Calculated properties

Within DFT-PBEsol, Cd₂Hg₄SeS₅ in Cm, no. 8 is found to have a formation energy of -0.34 eV per atom.
Hf₄InSnN₂ in P-6m2, no. 187 was studied in DFT (LDA), where its formation energy equals -1.41 eV per atom.
Within PBEsol+D3(BJ), CuAuZnGeTe₄ in I-4, no. 82 (remark: doubtful: it includes the strain energy of another functional's geometry) is found to have a formation energy of -0.02 eV per atom.
Within vdW-DF3-opt1, ZrPdIn₂ in P4/mmm, no. 123 is found to have a formation energy of -0.46 eV per atom.